Calculated properties

Crystal	Symmetry	Case	Theory	ΔE<sub>f</sub> [eV]
Ti2Al2Hf2C5	R-3m	neutral Hf-on-Al antisite, 33-atom cell, from the pure elements	r2SCAN	0.58